At the r2SCAN level, ordered Ga0.5Al0.5P (P3m1) shows a mean electron mass of 0.35 m_e.